DFT results

TASK gives C replacing Si near the interface between nitrided SiO<sub>2</sub> and the 4H-SiC(11-20) substrate (2.3 Å into the 4H-SiC from interface 1) (remark: one site in one model; a metastable level in HSE06; the same calculation in HSE06 missed its lab check) a thermodynamic charge-state transition energy (0/-1) measured from the valence band top of 4H-SiC of 2.85 eV. HSE06 predicts that interstitial O near the interface of Al2O3 on 4H-SiC(0001) (0.4 Å into the amorphous Al2O3 from interface 2, the C face, (000-1), of 4H-SiC against Al2O3, bonded to 1 C + 2 Si at charge +2, bonded to 1 Al + 1 C at charge -2) (remark: one site in one model; a metastable level; includes a wider rearrangement of the stack; involves a charge that breaks a bond of the interface's own; not converged with the cell's size; this method missed its lab check) has a thermodynamic charge-state transition energy (0/-1) measured from the valence band top of 4H-SiC of 1.60 eV, an E<sub>C</sub> − ε(0/-1) of 4H-SiC of 1.54 eV, an E(0/-1) − E<sub>V</sub>, with E<sub>V</sub> of amorphous Al<sub>2</sub>O<sub>3</sub> of 4.00 eV, a trap depth below the conduction band of amorphous Al<sub>2</sub>O<sub>3</sub>, 0/-1 transition of 1.44 eV, a thermodynamic charge-state transition energy (-1/-2) measured from the valence band top of 4H-SiC of 0.49 eV and an E<sub>C</sub> − ε(-1/-2) of 4H-SiC of 2.64 eV.